Calculated properties

Q: What does r2SCAN give for NaScTe2 [P-3m1]?
A: The mean atomic volume is 28.0 Å³ per atom.

Task: estimate the PBE result for VFeRu2 [Fm-3m].
Answer: net magnetization 1.10 μ_B/atom

Q: What does r2SCAN give for B2O3 [I213]?
A: The ΔHf is -2.51 eV/atom.
Experiment gives B2O3 (phase not stated) a formation enthalpy of -1273 kJ/mol, or -2.639 eV/atom (298 K).

Task: estimate the r2SCAN+D4 result for Br3Lu3S2Te [P21/m].
Answer: crystal density 5.83 g cm⁻³ and ΔE vs. competing phases 12 meV per atom

Task: estimate the r2SCAN+rVV10 result for Cr2MoO6 [P42/mnm].
Answer: net magnetization 0.00 μ_B/atom

Q: What does r2SCAN give for the gadolinium platinum arsenide GdPtAs [P63/mmc]?
A: The crystal density is 11.47 g cm⁻³, the ΔE vs. competing phases is -59 meV per atom, the cohesive energy per atom is 5.55 eV/atom and the DOS(EF) is 0.19 per eV per atom.

Q: What does r2SCAN give for CaCu2Sn [R-3m]?
A: The net magnetization is 0.00 μ_B/atom.

Task: estimate the r2SCAN+rVV10 result for the lithium chromium telluride LiCrTe2 [P-3m1].
Answer: ΔHf -0.75 eV/atom

Task: estimate the r2SCAN+U result for Mn2O6Te [P21212].
Answer: largest atom-resolved magnetic moment 3.54 μ_B, magnetic polarization J 0.95 T and ferromagnetic stabilization energy relative to the lowest competing magnetic order 17 meV per magnetic atom

Task: estimate the r2SCAN+rVV10 result for ordered Cs1.5Rb0.5O [R3m].
Answer: net magnetization 0.00 μ_B/atom

Q: What does r2SCAN+rVV10 give for the cesium indium gallium chloride Cs2InGaCl6 [Fm-3m]?
A: The mean atomic volume is 30.3 Å³ per atom.

Task: estimate the r2SCAN result for CO6SSr2 [Pm].
Answer: mean atomic volume 13.7 Å³ per atom

Q: What does r2SCAN+U give for the copper cobalt manganese fluoride CuCoMnF6 [P42nm]?
A: The largest atom-resolved magnetic moment is 4.16 μ_B, the magnetic polarization J is 0.00 T and the ferromagnetic stabilization energy relative to the lowest competing magnetic order is -40 meV per magnetic atom.

Task: estimate the r2SCAN result for the yttrium nickel germanide Y2NiGe6 [Amm2].
Answer: ΔHf -0.54 eV/atom

Q: What does derived from the RPA on the volume (on PBEsol's orbitals) give for Cs3Zn2F7 [I4/mmm]?
A: The density calculated in the random-phase approximation is 5.25 g cm⁻³.

Q: What does r2SCAN give for barium gadolinium tantalum oxide [Fm-3m]?
A: The largest atom-resolved magnetic moment is 6.83 μ_B, the magnetic polarization J is 0.53 T and the ferromagnetic stabilization energy relative to the lowest competing magnetic order is 0.0 meV per magnetic atom.